First-principles data

Mo2Si2C in P6_3/mmc, No. 194, keeping the Mo2Ga2C lattice / BEEF-vdW / calculated E_gap 0.00 eV
In2PbGeTe2 in Cm, No. 8 / vdW-DF3-opt2 / formation energy from the elements -0.09 eV atom⁻¹
MoV2C2 in R-3m, No. 166, keeping the ZrV2C2 lattice / DFT-PBEsol / density of states within about 0.2 eV of the Fermi energy 0.880 states/eV per atom
ordered Ba0.5Sr0.5AlGaO4 in P-3, No. 147, under biaxial strain of +1% in the (0001) plane / PET-MAD-S 1.6 (machine-learned potential) / E_strained − E_unstrained 2.051 meV atom⁻¹ / mean in-plane stress σ∥ (positive = tensile) 2.329 GPa
Gd3ZrO in P-4m2 / DFT-PBEsol / bulk modulus 79 GPa
BaAs3 in C2/m, No. 12, under biaxial strain of +0.8% in the (001) plane / DFT (r2SCAN) / density of states within about 0.2 eV of the Fermi energy 0.048 states/eV per atom / E_strained − E_unstrained 0.862 meV atom⁻¹ / mean in-plane stress σ∥ (positive = tensile) 0.627 GPa
TaNbGe in Fmmm, No. 69 / DFT (r2SCAN) / formation energy from the elements -0.38 eV atom⁻¹
CsKRbIrH6 in F-43m, No. 216 / DFT (LDA) (remark: without LO-TO splitting) / highest phonon wavenumber at q = 0 (without LO–TO splitting) 2105 cm⁻¹